Simulation summary

the gas-phase dissociation Ga(PH3) → Ga + PH3 | r2SCAN-D4//ωB97X-D3(BJ) (remark: not checked against measurements) | ΔE$_{diss}$(0 K): 0.38 eV
the gas-phase dissociation GaF3(SMe2) → GaF3 + Me2S | ωB97M-V//ωB97X-D3(BJ) (remark: not checked against measurements) | ΔE$_{diss}$(0 K): 1.32 eV
gas-phase dissociation GeEt2Cl2 → GeEt2Cl + Cl | PBE0-D3(BJ)//ωB97X-D3(BJ) (remark: not checked against measurements) | ΔE$_{diss}$(0 K): 4.26 eV
removal of one hydrogen atom from an isolated ZrH$_3$ molecule to leave ZrH$_2$ | B2GP-PLYP-D3(BJ)//ωB97X-D3(BJ) (remark: not checked against measurements) | ΔE$_{diss}$(0 K): 3.05 eV
removal of one bromine atom from an isolated SiHBr molecule to leave SiH | PBE0-D3(BJ)//ωB97X-D3(BJ) (remark: not checked against measurements) | ΔE$_{diss}$(0 K): 3.75 eV
removal of one fluorine atom from an isolated SbFCl molecule to leave SbCl | CCSD(T)//ωB97X-D3(BJ) (remark: not checked against measurements) | ΔE$_{diss}$(0 K): 4.35 eV
unimolecular gas-phase decomposition of W(CO)(NO) to W(CO) + NO | B2GP-PLYP-D3(BJ)//ωB97X-D3(BJ) (remark: not checked against measurements; spin-contaminated; a ground state's spin is unsure) | ΔE$_{diss}$(0 K): 3.54 eV
the gas-phase dissociation SiOF(OH) → SiO(OH) + F | ωB97M-V//ωB97X-D3(BJ) (remark: not checked against measurements) | ΔE$_{diss}$(0 K): 6.31 eV
the gas-phase dissociation TaEt → Ta + C2H5 | ωB97M-V//ωB97X-D3(BJ) (remark: not checked against measurements; an atom's spin-orbit lowering may be too small) | ΔE$_{diss}$(0 K): 2.26 eV
gas-phase dissociation NEt → H2CN + CH3, parent molecule: ethylnitrene | r2SCAN-D4//ωB97X-D3(BJ) (remark: not checked against measurements) | ΔE$_{diss}$(0 K): 0.87 eV
gas-phase dissociation SnCl3(OEt) → SnCl3 + OEt | ωB97M-V//ωB97X-D3(BJ) (remark: not checked against measurements; a structure keeps a stray imaginary mode) | ΔE$_{diss}$(0 K): 3.03 eV
removal of one chlorine atom from an isolated CrOCl$_4$ molecule to leave CrOCl$_3$ | PBE0-D3(BJ)//ωB97X-D3(BJ) (remark: not checked against measurements) | ΔE$_{diss}$(0 K): 0.70 eV